Relaxed structures from a DFT study of an As vacancy near the interface of Al2O3 on In0.5Ga0.5As(110)

They can include metastable forms and reference structures, such as a clean host or a free molecule. Learned potentials proposed many of the starting structures, and made any amorphous part.

A periodic cell (Al60As53Ga30H4In24O90, charge -3), relaxed in r2SCAN:
261
Lattice="11.849 0 0 0 12.4576 0 0.4713 -0.3127 30.4117" pbc="T T T"
As 1.672 4.086 0.175
As 1.671 8.2 0.194
As 7.4 8.259 0.21
As 1.66 12.387 0.329
As 7.841 4.148 0.453
Ga 3.128 6.145 0.509
Ga 9.107 1.912 0.674
Ga 8.935 6.453 0.697
Ga 8.973 10.045 0.739
As 7.753 12.285 0.82
Ga 2.777 2.048 0.896
Ga 2.777 10.258 0.854
H 8.553 12.296 2.106
In 0.267 4.085 2.409
In 6.15 4.12 2.548
In 0.317 8.182 2.456
In 6.105 8.168 2.518
In 0.214 12.316 2.541
As 4.481 2.07 2.648
As 4.468 6.121 2.602
As 10.476 6.161 2.584
As 4.441 10.211 2.648
As 10.517 1.989 2.662
As 10.479 10.204 2.652
In 5.881 12.355 2.764
As 1.723 4.051 4.63
As 1.773 8.152 4.639
As 7.665 8.167 4.641
Ga 9.045 1.944 4.715
Ga 3.099 1.985 4.749
As 7.701 4.033 4.662
Ga 3.164 6.088 4.7
Ga 9.081 6.115 4.693
Ga 9.04 10.239 4.698
As 1.757 12.332 4.678
As 7.639 12.326 4.73
Ga 3.107 10.239 4.754
In 0.151 8.159 6.716
As 10.401 10.238 6.737
As 4.472 1.933 6.802
As 10.391 1.918 6.785
In 0.153 3.995 6.758
In 6.098 3.998 6.78
As 4.488 6.065 6.765
As 10.4 6.078 6.778
In 6.096 8.143 6.783
As 4.494 10.227 6.785
In 0.161 12.308 6.784
In 6.081 12.315 6.876
Ga 3.088 6.047 8.829
As 1.744 8.133 8.784
As 7.688 8.163 8.85
Ga 3.117 1.875 8.919
Ga 9.029 1.897 8.909
As 1.725 3.958 8.863
As 7.667 3.978 8.87
Ga 9.019 6.071 8.892
Ga 3.113 10.22 8.866
Ga 9.131 10.226 8.897
As 1.723 12.282 8.88
As 7.687 12.274 8.924
In 11.931 8.225 10.836
In 11.911 3.954 10.947
As 4.48 6.045 10.852
As 4.501 10.212 10.912
As 4.498 1.804 10.988
As 10.353 1.849 10.983
In 6.026 3.926 10.956
As 10.36 6.07 10.958
In 6.091 8.132 10.968
As 10.242 10.184 11.043
In 11.937 12.166 10.986
In 6.209 12.203 11.136
Ga 3.037 6.074 12.858
As 1.715 8.166 12.882
Ga 3.023 1.825 13.031
As 1.732 3.968 12.965
Ga 8.884 5.993 13.031
Ga 3.096 10.246 12.967
Ga 8.967 1.817 13.117
As 7.56 3.899 13.076
As 7.601 8.086 13.093
As 1.635 12.233 13.115
As 7.787 12.095 13.277
Ga 9.189 9.884 14.142
In 11.512 8.56 14.556
As 10.574 1.832 14.971
In 11.951 4.019 15.03
As 4.225 6.058 15.002
As 10.373 6.117 14.981
In 5.88 4.003 15.143
In 5.911 8.046 15.101
As 4.488 10.251 15.066
In 11.519 11.756 15.051
As 4.385 1.886 15.151
In 6.189 -0.087 15.408
Ga 2.359 6.42 16.596
Ga 2.678 10.01 16.719
Ga 8.921 10.405 16.678
As 0.892 8.345 16.873
Ga 2.755 1.947 16.998
As 7.845 3.847 16.959
Ga 8.924 6.041 16.965
As 1.569 12.265 16.98
Ga 9.463 1.852 17.149
As 7.498 8.016 17.206
As 1.42 4.182 17.325
As 7.784 0.062 17.535
O 3.361 6.724 18.213
H 3.36 9.467 18.187
O 10.311 10.029 18.205
O 10.644 2.805 18.422
H 7.25 3.83 18.372
O 9.912 5.554 18.827
O 3.404 1.491 18.912
O 4.917 4.165 19.046
Al 11.232 4.396 18.968
O 10.457 0.473 19.067
Al 11.019 11.359 19.101
Al 2.112 0.176 19.279
Al 3.719 5.407 19.301
Al 3.799 8.053 19.306
Al 7.024 8.495 19.578
O 5.206 9.138 19.567
Al 9.713 9.176 19.649
O 8.021 9.929 19.648
O 0.779 11.208 19.775
Al 11.135 1.831 19.905
Al 3.995 2.786 19.942
O 8.776 7.733 19.892
O 6.261 11.639 20.07
O 1.093 1.412 20.239
O 2.768 4.175 20.207
Al 8.977 6.093 20.217
O 3.226 11.322 20.235
Al 6.207 4.128 20.265
O 4.511 6.662 20.322
O 2.274 8.428 20.315
O 5.905 2.408 20.387
O 0.718 5.807 20.438
Al 4.88 10.668 20.367
O 7.316 5.476 20.494
Al 1.906 10.152 20.524
Al 6.321 0.776 20.682
O 10.973 3.653 20.68
O 11.272 8.6 20.657
O 10.047 10.786 20.718
Al 8.114 11.278 20.689
Al 0.795 7.483 20.875
O 8.042 0.611 21.084
O 6.693 8.018 21.37
Al 1.64 4.694 21.452
Al 5.854 6.433 21.481
O 3.541 2.219 21.643
O 10.671 1.271 21.677
Al 1.852 1.854 21.748
O 5.366 4.612 21.802
O 9.826 5.988 21.843
Al 11.165 10.014 21.913
O 5.29 0.509 22.057
O 1.187 10.026 22.142
O 4.993 10.266 22.14
Al 9.014 1.481 22.199
Al 10.251 4.266 22.177
O 7.76 10.565 22.358
O 1.143 3.263 22.498
Al 6.478 9.315 22.519
O 8.776 3.221 22.58
O 2.592 5.505 22.706
O 0.567 7.184 22.718
O 1.427 0.565 22.925
Al 4.836 2.068 22.927
Al 11.482 0.484 23.018
Al 10.621 7.232 22.951
O 5.145 6.686 23.082
O 10.408 8.959 23.16
Al 4.793 11.712 23.228
Al 4.299 5.107 23.254
O 11.032 11.311 23.265
O 8.935 0.52 23.694
O 11.143 4.446 23.686
Al 1.962 9.742 23.686
O 2.895 8.267 23.831
O 6.482 2.087 23.853
Al 1.953 6.706 23.885
Al 7.972 11.452 23.895
O 4.297 3.504 24
O 4.112 0.835 24.122
Al 7.654 3.407 24.067
O 3.185 11.007 24.107
O 6.165 8.786 24.16
O 6.284 11.797 24.203
O 11.202 1.612 24.347
Al 0.484 3.053 24.258
Al 2.372 0.603 24.442
Al 4.536 7.713 24.365
O 6.973 4.846 24.634
O 10.136 6.779 24.591
Al 10.721 10.109 24.562
O 2.076 2.285 24.93
O 3.615 6.098 24.877
O 0.704 9.76 24.895
O 8.866 10.362 24.939
Al 6.096 0.835 25.203
Al 9.536 1.353 25.202
Al 11.246 5.4 25.22
O 8.857 3 25.327
O 0.918 6.459 25.378
Al 3.71 2.84 25.518
O 12.105 3.901 25.821
Al 6.564 8.568 25.878
Al 3.307 11.064 25.947
O 2.065 -0.134 26.019
O 7.752 0.591 25.957
O 7.541 7.076 26.069
Al 9.294 7.092 26.128
O 4.832 8.23 26.098
O 5.041 1.862 26.301
Al 6.874 5.372 26.274
O 10.777 10.368 26.349
O 4.906 11.437 26.311
Al 3.799 5.666 26.597
O 3.014 4.038 26.693
O 10.221 5.707 26.735
Al 0.655 9.993 26.748
O 2.518 9.75 26.814
Al 8.993 10.157 26.762
O 10.119 1.484 26.856
O 7.152 9.869 26.914
O 5.388 5.493 27.049
Al 9.006 3.104 27.135
Al 1.2 6.867 27.125
Al 1.341 3.717 27.205
O 9.465 8.426 27.266
O 2.918 7.008 27.411
O 7.75 4.36 27.473
Al 3.753 8.613 27.495
O 12.16 8.323 27.567
Al 7.928 0.398 27.715
Al 5.756 10.766 27.683
Al 1.772 0.381 27.779
O 0.957 2.033 27.792
O 0.77 5.31 27.928
O 0.51 11.515 27.935
Al 4.973 1.268 28.049
O 9.089 11.527 27.958
O 3.397 0.634 28.232
Al 11.102 1.911 28.234
O 6.287 -0.075 28.265
O 8.077 2.042 28.27
O 10.421 3.563 28.298
Al 10.881 5.261 28.325
O 4.765 9.593 28.488
Al 10.674 8.295 28.607
Al 10.739 11.528 28.775
Al 6.987 3.367 28.856
O 5.46 2.625 28.985
O 10.538 6.648 29.332
O 10.724 0.752 29.487
O 10.599 9.856 29.469
H 4.66 5.829 29.762

A periodic cell (Al60As53Ga30H4In24O90, charge +2, net moment 1 μB), relaxed in r2SCAN:
261
Lattice="11.849 0 0 0 12.4576 0 0.4713 -0.3127 30.4117" pbc="T T T"
As 1.709 4.115 0.147
As 1.671 8.208 0.224
As 7.389 8.268 0.211
As 1.688 12.418 0.311
As 7.844 4.151 0.439
Ga 3.149 6.175 0.503
Ga 9.098 1.911 0.657
Ga 8.926 6.465 0.691
Ga 8.965 10.039 0.753
Ga 2.775 10.279 0.838
As 7.762 12.282 0.825
Ga 2.815 2.082 0.867
H 8.579 12.306 2.102
In 0.278 4.105 2.353
In 6.172 4.144 2.519
In 0.332 8.195 2.483
In 6.104 8.187 2.495
In 0.226 12.339 2.494
As 10.537 2.01 2.635
As 4.518 2.091 2.634
As 4.487 6.138 2.605
As 10.494 6.176 2.575
As 4.452 10.228 2.64
As 10.506 10.222 2.652
In 5.894 12.365 2.725
As 1.762 4.075 4.58
As 7.739 4.064 4.637
As 7.71 8.193 4.601
As 1.802 12.36 4.625
Ga 3.135 2.015 4.698
Ga 9.069 1.972 4.657
Ga 3.186 6.113 4.677
Ga 9.114 6.142 4.654
As 1.8 8.175 4.688
Ga 3.128 10.262 4.72
Ga 9.068 10.265 4.664
As 7.675 12.349 4.694
As 10.45 1.955 6.729
In 0.203 4.028 6.674
In 6.151 4.037 6.725
As 4.534 6.097 6.749
In 6.134 8.167 6.69
As 10.463 10.262 6.716
In 0.201 12.347 6.681
As 4.534 1.968 6.765
As 10.461 6.104 6.753
In 0.206 8.178 6.771
As 4.535 10.246 6.76
In 6.119 12.339 6.794
Ga 3.173 1.938 8.825
Ga 9.114 1.946 8.807
As 1.796 4.004 8.785
As 7.753 4.014 8.823
Ga 3.155 6.083 8.784
Ga 9.12 6.095 8.829
As 7.757 8.163 8.771
Ga 3.154 10.234 8.798
Ga 9.099 10.246 8.756
As 1.812 12.32 8.765
As 1.787 8.155 8.917
As 7.756 12.329 8.851
As 4.572 6.062 10.809
In 6.155 8.145 10.82
As 4.604 10.241 10.811
As 10.49 10.219 10.823
In 0.208 12.315 10.811
As 4.557 1.891 10.921
As 10.471 1.933 10.905
In 0.226 4.005 10.873
In 6.142 3.969 10.88
As 10.442 6.053 10.964
In 0.201 8.128 11.043
In 6.216 12.297 10.956
As 1.917 12.236 12.832
Ga 9.077 1.876 12.949
Ga 3.298 6.023 12.874
As 7.706 8.099 12.942
Ga 9.173 10.122 12.875
Ga 3.398 10.221 12.918
Ga 3.214 1.934 13.002
As 7.668 3.919 13.02
As 1.842 4.016 12.957
Ga 9.012 5.988 13
As 2.003 8.166 13.118
As 7.806 12.222 13.075
In 0.337 0.148 14.807
As 10.475 2.02 15.028
In 12.037 4.163 14.982
As 4.563 6.013 14.965
In 6.135 8.093 15.04
In 10.675 8.963 14.981
As 4.758 10.299 14.977
As 10.349 6.226 15.065
As 4.53 1.867 15.151
In 6.127 3.906 15.16
In 6.369 -0.076 15.296
As 1.428 8.302 15.52
Ga 2.628 6.207 16.439
Ga 2.899 10.063 16.481
Ga 9.031 10.059 16.919
As 1.706 12.192 16.938
Ga 2.881 1.972 16.998
As 7.97 3.657 17.078
Ga 8.975 5.889 17.088
As 7.553 7.918 17.233
As 1.489 4.16 17.258
As 7.99 12.263 17.332
Ga 9.72 1.677 17.412
H 3.161 9.371 17.953
O 3.231 6.709 18.18
O 10.395 9.945 18.339
H 7.168 3.735 18.365
O 10.89 2.874 18.506
O 3.356 1.487 18.878
O 9.919 5.559 18.905
O 10.517 0.536 18.981
O 4.861 4.148 19.046
Al 11.309 4.501 19.205
Al 10.954 11.362 19.232
Al 2.086 0.165 19.318
Al 3.645 5.376 19.288
Al 3.732 8.014 19.295
O 5.121 9.142 19.462
Al 6.984 8.503 19.596
O 8.019 9.926 19.655
O 0.767 11.235 19.747
Al 9.7 9.135 19.778
O 8.715 7.712 19.919
Al 11.176 1.868 20.011
Al 3.946 2.767 19.968
O 6.235 11.655 20.024
O 2.691 4.151 20.196
O 2.173 8.407 20.229
O 3.189 11.285 20.16
O 1.1 1.392 20.286
O 5.86 2.372 20.348
Al 6.142 4.102 20.297
Al 8.915 6.073 20.285
O 4.44 6.65 20.276
Al 4.854 10.663 20.336
O 0.618 5.722 20.379
O 7.25 5.459 20.467
Al 1.857 10.139 20.536
Al 6.265 0.76 20.75
O 11.238 8.575 20.687
Al 8.033 11.255 20.743
O 10.9 3.632 20.8
O 10.037 10.797 20.766
Al 0.732 7.424 20.906
O 8.005 0.594 21.075
O 6.592 8.022 21.331
Al 1.6 4.646 21.497
Al 5.767 6.421 21.476
O 10.631 1.192 21.673
O 3.511 2.2 21.652
Al 1.834 1.821 21.826
O 5.292 4.606 21.789
O 9.755 5.963 21.894
Al 11.149 9.988 21.992
O 5.193 0.454 22.056
O 4.94 10.234 22.088
Al 8.972 1.442 22.232
O 1.169 9.995 22.151
Al 10.146 4.241 22.29
O 7.715 10.525 22.37
O 1.099 3.234 22.529
Al 6.413 9.29 22.537
O 8.699 3.171 22.62
O 2.561 5.49 22.696
O 0.516 7.095 22.7
O 1.382 0.525 22.966
Al 4.777 2.007 22.995
Al 10.576 7.184 23.021
Al 11.431 0.452 23.069
O 5.085 6.675 23.071
O 10.38 8.915 23.184
Al 4.718 11.649 23.237
Al 4.27 5.081 23.295
O 11.008 11.271 23.306
O 8.904 0.463 23.702
O 11.098 4.431 23.743
Al 1.931 9.705 23.73
O 2.841 8.217 23.821
O 6.409 1.992 23.877
Al 1.92 6.657 23.919
Al 7.923 11.41 23.945
O 4.24 3.465 24.012
O 4.045 0.77 24.144
Al 7.545 3.329 24.125
O 3.185 10.924 24.137
O 6.113 8.751 24.162
O 6.223 11.719 24.172
Al 0.428 3.034 24.32
O 11.137 1.601 24.362
Al 4.488 7.69 24.378
Al 2.308 0.605 24.499
O 6.861 4.789 24.643
O 10.094 6.752 24.646
Al 10.68 10.067 24.612
O 3.58 6.061 24.887
O 0.657 9.713 24.915
O 2.033 2.282 24.952
O 8.831 10.303 24.956
Al 9.455 1.304 25.235
Al 5.965 0.678 25.29
Al 11.205 5.376 25.289
O 8.778 2.951 25.353
O 0.88 6.434 25.4
Al 3.671 2.844 25.566
O 12.059 3.875 25.878
Al 6.522 8.542 25.891
O 2.026 -0.164 26.044
O 7.695 0.493 25.957
Al 3.305 11.069 25.98
O 7.495 7.048 26.069
O 4.783 8.224 26.1
Al 9.242 7.069 26.182
O 4.989 1.852 26.328
Al 6.817 5.348 26.284
O 4.917 11.53 26.295
O 10.74 10.351 26.382
Al 3.755 5.655 26.628
O 2.967 4.033 26.726
O 10.174 5.687 26.784
O 2.495 9.751 26.82
Al 0.626 9.982 26.778
Al 8.951 10.133 26.795
O 10.059 1.445 26.877
O 7.104 9.858 26.912
O 5.343 5.49 27.076
Al 8.96 3.093 27.158
Al 1.158 6.854 27.155
Al 1.304 3.704 27.269
O 9.42 8.407 27.308
O 2.877 7.003 27.427
O 7.705 4.352 27.484
Al 3.713 8.604 27.506
O 12.128 8.313 27.596
Al 7.901 0.379 27.731
Al 5.734 10.781 27.688
Al 1.738 0.355 27.825
O 0.924 2.007 27.821
O 0.727 5.304 27.965
O 0.476 11.495 27.965
O 9.049 11.499 27.991
Al 4.939 1.265 28.085
O 3.375 0.594 28.238
Al 11.063 1.885 28.237
O 6.258 -0.075 28.294
O 8.016 2.03 28.27
O 10.384 3.535 28.316
Al 10.841 5.237 28.368
O 4.713 9.626 28.467
Al 10.644 8.283 28.637
Al 10.702 11.509 28.795
Al 6.937 3.362 28.866
O 5.41 2.62 29.035
O 10.513 6.634 29.373
O 10.689 0.74 29.507
O 10.579 9.842 29.504
H 4.704 5.88 29.781

A periodic cell (Al60As53Ga30H4In24O90, charge +1), relaxed in r2SCAN:
261
Lattice="11.849 0 0 0 12.4576 0 0.4713 -0.3127 30.4117" pbc="T T T"
As 1.68 4.099 0.161
As 1.645 8.201 0.236
As 7.386 8.263 0.21
As 1.657 12.404 0.328
As 7.833 4.147 0.445
Ga 3.121 6.162 0.513
Ga 9.091 1.909 0.667
Ga 8.921 6.459 0.698
Ga 8.961 10.038 0.755
As 7.749 12.279 0.824
Ga 2.78 2.064 0.894
Ga 2.746 10.269 0.871
H 8.556 12.299 2.106
In 0.258 4.093 2.378
In 6.151 4.132 2.532
In 0.312 8.184 2.506
In 6.088 8.175 2.499
In 0.204 12.329 2.526
As 4.492 2.077 2.648
As 4.464 6.127 2.61
As 10.472 6.165 2.59
As 10.512 1.999 2.655
As 4.429 10.214 2.658
As 10.483 10.211 2.667
In 5.874 12.353 2.737
As 1.734 4.06 4.602
As 7.678 8.178 4.612
Ga 3.108 1.998 4.725
Ga 9.037 1.955 4.685
As 7.706 4.049 4.657
Ga 3.164 6.097 4.695
Ga 9.085 6.128 4.677
As 1.774 8.16 4.711
Ga 3.105 10.248 4.749
Ga 9.042 10.249 4.685
As 1.77 12.344 4.661
As 7.644 12.331 4.71
In 0.16 4.004 6.696
In 6.104 8.151 6.712
As 10.428 10.245 6.738
In 0.17 12.328 6.735
As 4.499 1.948 6.787
As 10.408 1.932 6.756
In 6.118 4.017 6.761
As 4.499 6.078 6.768
As 10.426 6.09 6.774
In 0.176 8.163 6.804
As 4.502 10.23 6.787
In 6.09 12.322 6.824
As 1.742 3.967 8.803
Ga 3.092 6.043 8.797
As 7.716 8.152 8.791
Ga 3.117 10.232 8.835
Ga 9.074 10.236 8.797
As 1.756 12.301 8.831
Ga 3.141 1.909 8.862
Ga 9.086 1.923 8.86
As 7.72 3.996 8.855
Ga 9.078 6.081 8.86
As 1.753 8.139 8.948
As 7.716 12.313 8.881
As 4.499 6.011 10.811
In 6.044 8.104 10.796
As 4.554 10.239 10.844
In 6.118 3.943 10.931
In 0.177 3.971 10.907
As 10.425 10.213 10.878
As 4.51 1.882 10.954
As 10.44 1.887 10.951
As 10.403 6.029 10.986
In 0.219 12.283 10.956
In 6.177 12.293 10.999
In 11.986 8.122 11.065
Ga 3.22 6.026 12.879
As 7.569 7.967 12.893
Ga 9.017 9.947 12.894
Ga 3.29 10.337 12.927
Ga 3.125 1.913 13.019
As 1.787 4.017 12.987
Ga 9.101 1.818 13.053
As 7.675 3.867 13.057
Ga 9.001 5.949 13.058
As 7.791 12.165 13.096
As 1.785 12.284 13.068
As 1.961 8.214 13.159
In 10.854 9.201 14.71
As 10.624 1.853 15.012
In 11.963 4.101 15.011
As 4.516 6.014 14.96
As 10.431 6.288 15.047
In 6.048 8.116 14.997
As 4.708 10.33 14.98
In 11.784 11.922 15.008
As 4.491 1.913 15.137
In 6.102 3.929 15.161
In 6.299 -0.037 15.252
As 1.424 8.304 15.59
Ga 2.596 6.196 16.441
Ga 2.872 10.122 16.522
Ga 2.877 1.958 17
Ga 9.058 5.94 17.029
As 1.702 12.263 16.97
As 7.972 3.745 17.058
As 7.53 7.948 17.183
Ga 9.743 1.763 17.311
As 1.478 4.158 17.271
As 7.806 0.105 17.39
Ga 8.521 10.269 17.422
H 3.174 9.362 17.986
O 3.245 6.71 18.168
O 10.314 9.993 18.251
H 7.264 3.787 18.411
O 10.861 2.89 18.493
O 3.408 1.498 18.911
O 9.96 5.607 18.893
O 10.506 0.54 18.953
O 4.894 4.159 19.039
Al 10.982 11.378 19.148
Al 11.337 4.511 19.167
Al 2.129 0.176 19.297
Al 3.671 5.384 19.268
Al 3.745 8.03 19.256
O 5.147 9.151 19.454
O 8.028 9.961 19.515
Al 6.981 8.496 19.573
Al 9.769 9.131 19.738
O 0.752 11.203 19.754
O 8.73 7.759 19.932
Al 11.179 1.865 19.971
Al 3.982 2.786 19.972
O 6.259 11.625 20.047
O 2.728 4.167 20.198
O 4.474 6.667 20.247
O 2.208 8.405 20.235
O 3.199 11.287 20.178
O 1.108 1.389 20.269
Al 6.184 4.12 20.272
Al 8.945 6.104 20.264
Al 4.858 10.658 20.341
O 5.896 2.392 20.37
O 0.649 5.736 20.38
O 7.277 5.495 20.453
Al 1.872 10.135 20.521
O 11.287 8.585 20.634
Al 6.285 0.76 20.717
O 10.027 10.77 20.715
Al 8.057 11.254 20.707
O 10.931 3.647 20.777
Al 0.773 7.428 20.895
O 8.022 0.585 21.064
O 6.612 8.041 21.314
Al 1.621 4.654 21.483
Al 5.786 6.433 21.454
O 10.642 1.203 21.649
O 3.529 2.219 21.657
Al 1.85 1.829 21.799
O 5.326 4.624 21.772
O 9.778 5.981 21.877
Al 11.176 10.004 21.947
O 5.213 0.46 22.033
O 1.188 9.992 22.14
O 4.949 10.231 22.093
Al 8.986 1.451 22.209
Al 10.173 4.252 22.26
O 7.739 10.509 22.326
O 1.117 3.24 22.516
Al 6.424 9.293 22.529
O 8.722 3.181 22.601
O 2.58 5.495 22.69
O 0.539 7.113 22.692
O 1.401 0.535 22.949
Al 11.45 0.465 23.04
Al 4.804 2.015 22.974
Al 10.6 7.193 23.006
O 5.101 6.689 23.05
O 10.403 8.926 23.138
Al 4.736 11.661 23.219
Al 4.294 5.089 23.273
O 11.02 11.281 23.263
O 8.92 0.47 23.683
O 11.114 4.444 23.725
Al 1.952 9.712 23.713
O 2.863 8.226 23.816
O 6.432 1.999 23.863
Al 1.941 6.666 23.908
Al 7.948 11.41 23.901
O 4.271 3.476 24
O 4.071 0.776 24.126
Al 7.569 3.339 24.106
O 3.197 10.938 24.123
O 6.251 11.724 24.146
O 6.141 8.752 24.153
O 11.155 1.606 24.342
Al 0.448 3.041 24.298
Al 4.508 7.695 24.366
Al 2.33 0.612 24.478
O 6.889 4.799 24.631
O 10.119 6.773 24.634
Al 10.699 10.075 24.573
O 2.055 2.29 24.935
O 3.604 6.069 24.875
O 0.673 9.722 24.892
O 8.848 10.306 24.922
Al 9.475 1.31 25.218
Al 5.989 0.684 25.269
O 8.798 2.957 25.337
Al 11.225 5.385 25.272
O 0.9 6.441 25.389
Al 3.691 2.853 25.547
O 7.713 0.504 25.946
O 12.079 3.882 25.858
Al 6.543 8.546 25.881
O 2.043 -0.152 26.028
Al 3.322 11.081 25.965
O 7.517 7.053 26.062
O 4.803 8.229 26.086
Al 9.266 7.08 26.171
O 5 1.851 26.311
Al 6.839 5.353 26.273
O 10.755 10.364 26.344
O 4.937 11.534 26.27
Al 3.773 5.662 26.616
O 2.983 4.04 26.712
O 10.194 5.694 26.768
O 2.509 9.76 26.799
Al 0.636 9.991 26.755
Al 8.973 10.145 26.767
O 10.081 1.456 26.861
O 7.126 9.867 26.891
Al 8.979 3.096 27.143
O 5.363 5.498 27.061
Al 1.174 6.862 27.145
Al 1.319 3.709 27.252
O 9.441 8.421 27.293
O 2.894 7.012 27.413
O 7.724 4.354 27.471
Al 3.729 8.613 27.485
O 12.141 8.324 27.58
Al 7.918 0.384 27.718
Al 5.753 10.788 27.666
Al 1.75 0.359 27.808
O 0.937 2.012 27.806
O 0.743 5.31 27.95
O 0.484 11.499 27.947
O 9.07 11.505 27.971
Al 4.948 1.267 28.07
O 3.388 0.584 28.231
Al 11.077 1.89 28.232
O 6.274 -0.071 28.276
O 8.039 2.034 28.26
O 10.399 3.543 28.303
Al 10.855 5.245 28.357
O 4.733 9.631 28.44
Al 10.659 8.29 28.631
Al 10.716 11.515 28.796
Al 6.955 3.363 28.856
O 5.425 2.627 29.004
O 10.52 6.641 29.358
O 10.696 0.745 29.499
O 10.586 9.848 29.5
H 4.663 5.866 29.778
